DFT results

- HfPdSi [Pnma], (010) surface plane, 3.9 Å thick film: PBE workfunction 4.4 eV
- Au$_2$Cu [P$\bar{3}$m1], (0001) surface plane, 13.2 Å thick film: PW91 workfunction 4.7 eV
- MnP-type NiSi [Pnma], (100) surface plane, 7.8 Å thick film: PBE workfunction 4.8 eV; vs expt.: NiSi (Pnma): work function = 4.82 eV
- AuAgIn [F$\bar{4}$3m], (110) surface plane, 6.8 Å thick film: PBEsol workfunction 4.3 eV
- IrCoGe$_2$ [P2$_1$], (100) surface plane, 14.2 Å thick film: PBE workfunction 4.6 eV
- YIn$_2$N$_3$ [Immm], (001) surface plane, 10.0 Å thick film: PBEsol workfunction 5.0 eV
- CuO [P42/mmc], (101) surface, 5.1 Å film: r2SCAN workfunction 5.8 eV; vs expt.: CuO (tenorite, C2/c): work function = 5.3 eV
- Fe3Co2 [R-3m], (0001) surface, 8.2 Å film: r2SCAN workfunction 4.4 eV